Computed values

According to GGA-PBEsol, SrCuF4 (I4/mcm) has a lowest zone-centre optic mode frequency (negative when imaginary) of 79.05 1/cm.
According to SevenNet-l3i5 (machine-learned potential), TiCoSb (P4/nmm) has a lowest zone-centre optic mode frequency (negative when imaginary) of 68.26 1/cm.